crystal	case	method	remark	lattice thermal conductivity at 300 K (with only the defect's force-constant change, as if it had no mass) [W/(m K)]
beta-Si$_3$N$_4$	point defect H$_{i}$, charge -1, no free-carrier scattering, 1e20 defects/cm³, averaged over directions	r2SCAN + T-matrix and Boltzmann transport	this method missed its lab check on dopants that give free carriers; the defect's scattering is probably a little low; this method makes the pure crystal's conductivity far too high	142